manganese(II) oxide (R3̄m), -3% biaxial strain in the (0001) plane / DFT (PBE) / energy relative to the unstrained cell 16.65 meV/atom / mean in-plane stress, positive in tension -8.128 GPa
NbWSi4 (Amm2), +2.4% biaxial strain in the (010) plane, other dimensions held / DFT (PBEsol) (remark: doubtful) / energy relative to the unstrained cell 20.34 meV/atom
Sc₂InAl₃N₆ (Amm2), -1% biaxial strain in the (001) plane / DFT (PBE) / energy relative to the unstrained cell 2.488 meV/atom / mean in-plane stress, positive in tension -3.526 GPa
ScVSi2 (Pmn21), -2% biaxial strain in the (001) plane / PET-MAD-S 1.6 (machine-learned potential) / energy relative to the unstrained cell 11.20 meV/atom / mean in-plane stress, positive in tension -6.027 GPa
GeSiO4 (P21), -3% uniaxial strain along [100] / DFT (PBEsol) / energy relative to the unstrained cell 2.532 meV/atom / uniaxial stress, positive in tension -1.488 GPa
SnPtSe₄, 2D slab, +1.5% biaxial strain in its plane / PET-MAD-S 1.6 (machine-learned potential) / energy relative to the unstrained cell 4.993 meV/atom / mean in-plane stress, positive in tension 1.247 N/m
Cs4H4Se3SO16 (P1), +4.5% shear strain between [100] and [010] / MACE-MPA-0 (machine-learned potential) / energy relative to the unstrained cell 0.544 meV/atom / shear stress 0.210 GPa
Ga₄AlAsPSb₃ (Cm), +1.5% uniaxial strain along [001] / PBE+D4 (remark: doubtful: it includes the strain energy of another functional's geometry) / energy relative to the unstrained cell 4.791 meV/atom
CdMnSeTe (Cm), -1.5% biaxial strain in the (001) plane / SevenNet-l3i5 (machine-learned potential) / energy relative to the unstrained cell 2.545 meV/atom / mean in-plane stress, positive in tension -0.865 GPa
WMoS₄ (P3̄m1), +1% biaxial strain in the (0001) plane / r2SCAN+D3(BJ)+SOC / energy relative to the unstrained cell 3.316 meV/atom / mean in-plane stress, positive in tension 2.916 GPa
Ge₃Sn (P3̄m1), -0.8% biaxial strain in the (0001) plane / DFT (PBE) / energy relative to the unstrained cell 1.543 meV/atom / mean in-plane stress, positive in tension -1.066 GPa
CdSiSeTe₂ (R3m), -2.4% biaxial strain in the (0001) plane / rVV10 / energy relative to the unstrained cell 8.726 meV/atom / mean in-plane stress, positive in tension -2.280 GPa
Cs₂PbO₃ (Cmc2₁), +1% uniaxial strain along [001] / DFT (PBE) / energy relative to the unstrained cell 0.474 meV/atom / uniaxial stress, positive in tension 0.722 GPa
Al3PAs2 (I-4m2), +3.6% uniaxial strain along [001], other dimensions held / PET-OMat-S (machine-learned potential) / energy relative to the unstrained cell 9.942 meV/atom / uniaxial stress, positive in tension 3.874 GPa
Zn₃S₂Se (P3m1), +3.6% biaxial strain in the (0001) plane / MACE-MPA-0 (machine-learned potential) / energy relative to the unstrained cell 21.41 meV/atom / mean in-plane stress, positive in tension 4.200 GPa
ScGaZnO₄ (R3m), -4.5% uniaxial strain along [11-20], other dimensions held / PET-OMat-S (machine-learned potential) / energy relative to the unstrained cell 20.14 meV/atom / uniaxial stress, positive in tension -12.72 GPa